Compound, System, Theory, Remark, Result
RhCl(PF3)2 adsorbed on Rh(111) precovered with 15.9 Zn per nm², 1.57 nm² cell, RPBE//rev-vdW-DF2, the same calculation in rev-vdW-DF2 missed its lab check on clean surfaces; it may split as it lands, "adsorption energy, with more negative values meaning stronger binding -1.15 eV; shift in adsorption energy vs. the clean surface (positive if weaker) 0.33 eV"
tetragonal (P4mm) BaTiO₃(001) sandwiched between short-circuited Pt(001) electrodes, "abrupt interfaces, fcc Pt metal strained to match a single-domain, BaO-terminated film of 17 cation planes, biaxial film strain -3%", TASK on r2SCAN+rVV10 geometries, the same calculation in r2SCAN+rVV10 missed its lab check; includes any change in the interface's bonding, n-type SBH difference between polarization states (away from minus toward the electrode) -0.29 eV
gaseous MoCl3(NCMe)⁻, "triplet, rearranged, anion of: (acetonitrile)trichloromolybdenum", ωB97X-D3(BJ), -, shortest molybdenum–chlorine distance 2.315 Å; distance between Mo and N 2.018 Å
N vacancy near the interface of SiO2 on Si3N4 (model 2), "site in the amorphous Si₃N₄ film, 6.3 Å off interface 2, CN = 3 (Si)", HISS, one site in one model; its rebonding leaves an atom further out short of a bond; the same calculation in HSE06 missed its lab check, "spacing of the (q/q−1) and (q+1/q) charge transition levels, U_eff = ε(q/q−1) − ε(q+1/q), at q = +2 0.35 eV"
H₂SO₄-assisted hydrolysis of the Si–N bond in the silicon nitride cluster model SiF₃-NHSiH₃ in aqueous solution, "explicit solvation by 3 extra waters, 1 molar etchant in preassociated form, associative channel", LC-ωPBE-D3(BJ)/SMD//B3LYP-D4, this method missed its lab check, "Gibbs free energy of the first intermediate (adduct) relative to the separated reactants at 25 °C 35.6 kJ/mol; ΔG of TS2 vs. separated reactants (H transfer, 25 °C) 34.6 kJ/mol; G(INT2, adduct) − G(separated reactants) at 25 °C -10.7 kJ/mol; Gibbs energy at 25 °C of the third activated complex (formation of the Si–O bond and transfer of hydrogen) taking the separated reactants as zero 11.8 kJ/mol; Gibbs free energy of the third intermediate (adduct) relative to the separated reactants at 25 °C -27.3 kJ/mol"
bare β-Si3N4(10-10), "surface N atom (bonded to 3 Si; 2.0 Å below the adsorbate-free surface's top heavy atom; one of 3 alike) beside intact adsorbed EtOH, coverage 0.76 per nm²", HSE06 ΔSCF on r2SCAN+rVV10 geometries, "its lab check passed, but had no case like this; a bond of the surface opens", "N 1s BE (vs. E_vac of the adsorbate-free surface, one-point calibration to experiment) 403.32 eV; ΔEB(N 1s) relative to the substrate line -0.26 eV"
amorphous 1:3:6 indium-gallium-zinc oxide, "Ga atom (bonded to 4 O; 3.16 Å from the defect) at interstitial H (charge -1; as H on metal; nearest metals Zn at 1.7 Å, Zn at 1.8 Å, Zn at 1.9 Å, Zn at 2.4 Å and Ga at 3.1 Å)", r2SCAN, such values missed their lab check; a learned potential made the glass; usually not the lowest form at this charge; includes a lasting rearrangement of the glass, quadrupole interaction constant C_Q of the ⁷¹Ga nucleus 8.3 MHz; electric-field-gradient (EFG) asymmetry η 0.64
reaction Ru(C6H6)(chd)* + O* → Ru(cyclo[CCHCHCHCHCH])(chd)* + OH* on Ru(10-15) precovered with 5.9 O per nm², "1.69 nm² cell, chd: 1,3-cyclohexadiene", rev-vdW-DF2, "the layer rearranges into a higher form than its reference, and a lower one may exist; the search may have missed a lower arrangement of the layer", stretched C-H bond length in the TS geometry (bond breaking) 1.41 Å; d(H–O) at the transition state for the incipient bond 1.28 Å; TS imaginary mode frequency with a frozen slab (absolute value) 1617 cm⁻¹; total net Bader charge of the adsorbed species in the TS geometry -0.69 e; zero-point vibrational energy correction to the forward reaction barrier -0.16 eV
interstitial hydrogen near the interface between amorphous Al₂O₃ and the underlying amorphous Si₃N₄, "host a-Si₃N₄, depth from interface 2: 2.3 Å, bonded neighbors: 1 N at q = +1, 1 Al and 1 Si at q = -1", HSE06, one site in one model, "integrated spin density in charge state +1 0.00 μB; nearest-neighbor distance of the H atom, to N, charge state +1 1.023 Å; IAO partial charge on H (charge state +1) 0.32 e"
"third reaction intermediate for H₃PO₄-induced rupture of the Si-N bond in a SiF₃-NHSiH₃ cluster representing silicon nitride, in aqueous solution", "4 further explicit waters, etchant at 1 mol/L, associative path; at this point: adduct", B3LYP-D4/C-PCM, -, length of the Si–N bond to the leaving group 1.939 Å
amorphous In-Ga-Zn oxide (In:Ga:Zn = 2:1:1), "O atom (bonded to 2 In, 1 Ga and 1 Zn at 1.95 to 2.30 Å) (the lower in coupling of 2 such), defect-free, quenched sample 8", LAK on r2SCAN geometries, "such values missed their lab check; a learned potential made the glass; the sign means little, as η is near 1", ¹⁷O quadrupolar coupling constant C_Q -1.87 MHz
an antiparallel bilayer of MgCl2 on ZrS2 with its upper layer shifted 5/12 of the cell's long diagonal from AbC CbA stacking, "sites lettered from the bottom, anions in capitals, strained to a common lattice, AbC AcB is at 1/3", r2SCAN+rVV10, not checked against measurements, stacking energy ΔE_stack relative to the AbC AcB registry 7.48 meV per unit cell; vdW gap d_vdW (atomic plane to atomic plane) 3.153 Å; potential step ΔV (upper minus lower vacuum) 81.5 mV